LAK run on AlB3P2Sb2 (Cmm2) finished: cell volume per atom = 18 A^3/atom